First-principles data

Compound, Case, Method, Remark, ΔE of dissociation at 0 K [eV]
gas-phase dissociation MoMeCl5⁺ (rearranged) → MoMeCl4 + Cl⁺, -, ωB97M-V//ωB97X-D3(BJ), not checked against measurements, 7.41
breakup of the free BF(OH)⁻ ion into separated BF and OH⁻ fragments, -, ωB97M-V//ωB97X-D3(BJ), not checked against measurements, 3.06
gas-phase dissociation Ru(cod)(CO)3⁺ → Ru(CO)3⁺ + cod, "cod: 1,5-cyclooctadiene", ωB97M-V//ωB97X-D3(BJ), not checked against measurements; far from the other functionals, 3.06
PdO(OH)⁺ → OH⁺ + PdO (gas phase), -, ωB97M-V//ωB97X-D3(BJ), not checked against measurements; spin-contaminated, 5.54